Calculated properties

Formula, Symmetry, Theory, Volume per atom [Å³ per atom]
Al7Te10, "R32, rhombohedral", r²SCAN+rVV10, 32.1